First-principles data

With HSE06+BSE, we obtain for Cd1 Mg1 Se2 in Amm2 (ε_biax = -0.5% in the (100) plane) a median optical transition energy of 5.174 eV.
With PBEsol, we obtain for ZnSbP in R3m (on the lattice of HgSbP) a mean NN distance of 2.725 Å and a ⟨d⟩ from the Zn site to its 13 NNs of 3.422 Å.